PET-OMat-S (machine-learned potential) gives BaSn2Te3 in P-3m1 a lowest q = 0 optical phonon frequency ν_opt (minus sign if imaginary) of 21.22 cm^-1.